| formula | symmetry | system | method | remark | result |
|---|---|---|---|---|---|
| Ga₂Sr₂O₅ | Pbca | (100) surface, terminated by half a layer of Sr₂O₂, with Ga, O, O, O, Ga, SrO, SrO, Ga, O, O, O, Ga, Sr₂O₂ and Ga beneath | r²SCAN | - | filled surface-state position with respect to the VB maximum 0.34 eV; mean in-plane tensile surface stress -0.2 N/m |
| Ti₅Pb₅O₁₄ | P1 | - | r²SCAN | - | calculated fundamental gap including spin–orbit effects 0.76 eV |
| BaTeO₃ | P2₁/m | Oᵢ, in the growth environment that most promotes this defect | r2SCAN with HSE06 band edges | further charges may be stable | midgap formation energy 1.63 eV |
| AlMnGd₃S₇ | P6₃ | (101̄0) surface, terminated by half a layer of Mn, with 2 S beneath, from the bulk band edges | HSE06 | - | ionization potential 5.57 eV |
| RhLaS₃ | Pnma | (101) surface, S-terminated, with La beneath | r²SCAN | - | filled surface-state position with respect to the VB maximum 0.32 eV; mean in-plane tensile surface stress 1.6 N/m |
| Ga₄Sr₃O₉ | P1̄ | Sr(Ga), 2i Wyckoff site with reduced coordinates (0.25, 0.75, 0.44) | r2SCAN with HSE06 band edges | - | zero-phonon line for electron capture in charge state 0 2.62 eV; Franck–Condon relaxation energy on electron trapping by the 0 charge state 1.27 eV; mean phonon energy E_ph for capture of an electron by the 0 charge state 46 meV; lower bound on the Huang–Rhys factor S for electron capture in charge state 0 27.3; classical ΔE_b for nonradiative electron capture at charge 0 0.36 eV; luminescence peak if a centre of charge 0 captures an electron radiatively 1.35 eV |
| AlIn₂N₃ | Cmc2₁ | Eu(In) | r2SCAN with HSE06 band edges | further charges may be stable | N_unpaired (q = 0) 6 |
| Sc₂Ni₂O₇ | Fd3̄m | C(O), at (0.34, 0.12, 0.12), Wyckoff 48f | r2SCAN with HSE06 band edges | further charges may be stable | N_unpaired (q = +3) 1 |
| Al₂Ga₂As₂O₉ | Pbam | Er(As) | r2SCAN with HSE06 band edges | - | luminescence band width at 300 K for capture of a hole by the defect with charge -2 0.74 eV |
| rocksaline MoMgN₂ | - | (101̄1) surface, terminated by half a layer of Mg, with Mo beneath | r²SCAN | - | mean in-plane tensile surface stress 2.3 N/m |
| ferroelectric TaLiO₃ | - | Ti(Li) | r2SCAN with HSE06 band edges | - | luminescence band width at 300 K for capture of a hole by the defect with charge +2 0.71 eV |
| Fe₂Rb₄S₅ | P1̄ | (001) surface, S-terminated, with Rb beneath, from the bulk band edges | HSE06 | - | electron affinity (EA) 1.88 eV |
| TaAs | I4₁md | dilute W solute | r²SCAN | it replaces Ta | solution enthalpy at the solid solubility limit 0.65 eV; solute misfit volume -2.5 Å³ per solute atom |
| GaSb | - | Auᵢ diffusion, +1 charge state | r²SCAN | - | migration energy barrier for 3D percolation 0.39 eV |
| Ba0.108Ca0.892O | Fm-3m | random alloy | r²SCAN | - | average Ba–O nearest-neighbor distance 2.60 Å; average Ca–O nearest-neighbor distance 2.43 Å |
| AlIn₂Sb₃ | I4̄m2 | In(Al), in the growth environment that most promotes this defect | r2SCAN+rVV10 with HSE06 band edges | - | E_f(q = 0, E_F = E_VBM) -0.04 eV |
| triclinic CaGe₂O₅ | - | V(Ca), in the growth environment that most promotes this defect | r2SCAN with HSE06 band edges | - | E_f(q = +2, E_F = E_VBM) 3.73 eV; E_f(q = +1, E_F = E_VBM) 4.04 eV; E_f(q = -1, E_F = E_VBM) 5.26 eV; E_f(q = -2, E_F = E_VBM) 6.90 eV |
| chalcopyrite CdSnAs2 | I-42d | V on Sn's site | r2SCAN+rVV10 with HSE06 band edges | - | N_unpaired (q = 0) 1 |
| InGaSe (37.5% In) | P6₃/mmc | random alloy | r2SCAN+rVV10 | - | formation enthalpy -0.65 eV per atom |
| MgZnTe (88.6% Mg) | P6₃mc | random alloy | HSE06 | - | calculated electronic band gap 3.17 eV |
| delta-Ga₃Ni₅ | - | (010) surface, terminated by half a layer of Ni, with Ga beneath | r²SCAN | - | surface formation energy 1.86 J/m^2 |
| Ca2FeN2 | C2/m | (20-1) surface, ending in Ca over CaN2, from the bulk band edges | r²SCAN | - | ionization potential 2.13 eV |
| YbRbS₂ | R3̄m | (0001) surface, terminated by half a layer of Rb, with S beneath | r2SCAN+rVV10 | - | surface formation energy 0.64 J/m^2 |
| Ga₂SrO₄ | P2₁/c | Tb(Sr), 4e (0.2, 0.15, 0.2), under optimal growth conditions for forming this defect | r2SCAN with HSE06 band edges | further charges may be stable | midgap formation energy -0.44 eV |
| NbPS | Immm | (011) surface, ending in S over P | r²SCAN | - | out-of-plane displacement of outer sulfur atoms (positive away from the slab centre) 0.11 Å |
| SrGa12O19 | P63/mmc | (10-10) surface, ending in Sr (out of SrGa6O2) over O, half a plane of O, Ga6O2 (out of SrGa6O2) and 2 O, from the bulk band edges | HSE06 | - | ionization potential 7.59 eV |
| alpha-quartz GeO₂ | P3₁21 | Si(Ge)–V(O) complex | HSE06 | shallow levels aren't counted | minimum stable charge 0 e |
| NaS₂ | I4̄2d | P(S), at (0.12, 0.65, 0.65) on a 16e lattice site | r2SCAN with HSE06 band edges | - | zero-phonon line for electron capture in charge state 0 1.46 eV; Franck–Condon relaxation energy on electron trapping by the 0 charge state 0.48 eV; mean phonon energy E_ph for capture of an electron by the 0 charge state 41 meV; lower bound on the Huang–Rhys factor S for electron capture in charge state 0 11.6; classical ΔE_b for nonradiative electron capture at charge 0 0.50 eV; luminescence peak if a centre of charge 0 captures an electron radiatively 0.98 eV |
| ScWN3 | P21/m | interstitial W | HSE06 | further charges may be stable | E(5+/4+) - E_VBM 0.40 eV; E_CBM - E(5+/4+) 2.18 eV; E(4+/3+) - E_VBM 1.48 eV; E_CBM - E(4+/3+) 1.10 eV; E(3+/2+) - E_VBM 1.55 eV; E_CBM - E(3+/2+) 1.04 eV |
| AlTbSr₂Se₅ | Cmc2₁ | Tb(Sr), 4a site at x = 0, y = 0.12, z = 0.36, growth conditions giving the lowest defect formation energy | r2SCAN+rVV10 with HSE06 band edges | further charges may be stable | midgap formation energy -0.19 eV |
| Y₅Gd₁₁O₂₄ | C2 | (211̄) surface, terminated by 3 O, with 3 O, 3 O, 3 O and 6 Gd beneath, from the bulk band edges | r²SCAN | - | electron affinity (EA) 1.78 eV |
| InPt₂Hf₂Sb | I4̄2d | (112) surface, terminated by 2 Hf, with 2 Pt beneath, from the bulk band edges | HSE06 | - | electron affinity (EA) 2.65 eV |